| Compound | Space group | Method | Result |
|---|---|---|---|
| PbSnSSe | #160 | DFT (PBE) | lattice constant a 4.265 Å; length of lattice vector c 21.02 Å |
| Zn3S2Se | P3m1 | DFT (PBEsol) | lattice constant a 3.854 Å; length of lattice vector c 9.450 Å; mass density 4.634 g/cm^3; mean nearest-neighbor separation 2.337 Å; minimum interatomic distance 2.314 Å |